DFT results

Q: What does transition-state theory on r²SCAN+rVV10 (no better than guessing on published processes) give for the initial uptake of (cyclopentadienyl)tris(dimethylamido)hafnium after the inhibitor diethyl sulfide (100 Pa; a full layer wherever it stays) on bare Ru(0001) versus amorphous HfO2 with 6.7 OH per nm² (precursor at 10 Pa) (remark: this method missed its lab check on sticking probabilities; first steps on ideal surfaces, not a film's selectivity; one patch of a glass that a learned potential made; this approach missed its lab check on selectivity; uptake on Ru(0001) is rough)?
A: The log10 of the relative uptake rate on Ru(0001) versus HfO2 at 150 °C is -12.8, the log10 of the relative uptake rate on Ru(0001) versus HfO2 at 250 °C is -12.4 and the log10 of the relative uptake rate on Ru(0001) versus HfO2 at 350 °C is -12.2.